Calculated properties

According to r2SCAN+U, the (201) surface of Li2FeBr4 (Cmmm) (ending in Br over Li2FeBr2) has a local magnetic moment of the topmost Fe atoms of 3.62 μ_B.
At the r2SCAN level, the (210) surface of WMnB (Pnma) (ending in B over W) shows a local magnetic moment of the topmost Mn atoms of 3.14 μ_B.